Computed values

HSE06 gives Cs6RuF12 [R-3] a calculated Eg of 0.00 eV. HSE06 predicts that C11H8Cl2N2O2 [P-1] has a calculated Eg of 3.53 eV.